DFT results

Task: estimate the RPBE on rescaled rev-vdW-DF2 geometries result for subsurface interstitial B under the Co/Si-terminated CoSi(100) surface (1.3 B atoms/nm², most stable site up to 2.15 Å deep) (remark: the same calculation in rev-vdW-DF2 missed its lab check on pure metals; the clean slab may be magnetic; a host atom moved far off its site; metastable, as a structure with a displaced host atom lies lower).
Answer: solution energy of boron with respect to gaseous BH3 less 3/2 H2 (exothermic negative) 0.62 eV